Simulation summary

FeMn<sub>2</sub>Ni<sub>3</sub> (Pmmm) ([010], [100] shear strain component = +4.5%) was studied in RPBE, where its electronic DOS in a window of about ±0.2 eV centered on the Fermi energy equals 0.757 states/eV per atom, its spin polarization near the Fermi level equals -37.19 % and its maximum local spin moment equals 3.300 Bohr magnetons.
A15 Mo<sub>3</sub>Si was studied in PBEsol, where its electronic DOS in a window of about ±0.2 eV centered on the Fermi energy equals 0.490 states/eV per atom, its G<sub>H</sub> equals 139.6 GPa, its E<sub>VRH</sub> equals 356.9 GPa, its elastic stiffness coefficient c<sub>11</sub> equals 502.0 GPa, its elastic stiffness coefficient c<sub>12</sub> equals 151.5 GPa and its elastic stiffness coefficient c<sub>44</sub> equals 119.8 GPa. In experiments on it, the Young's modulus is 294.2 GPa (293 K), the C11 is 505 GPa (single crystal, nanoindentation) and the C44 is 130 GPa (single crystal, nanoindentation).
Sn4C3Ge (R3m) (+2.4% biaxial strain in the (0001) plane, other dimensions held) was studied in LDA, where its electronic DOS in a window of about ±0.2 eV centered on the Fermi energy equals 0.121 states/eV per atom and its mean in-plane stress (negative in compression) equals 5.131 GPa.
Within RPBE, Ag<sub>2</sub>CaHfSn<sub>4</sub> (P4/mmm) (uniaxial [110] strain of -1%) is found to have an electronic DOS in a window of about ±0.2 eV centered on the Fermi energy of 0.413 states/eV per atom.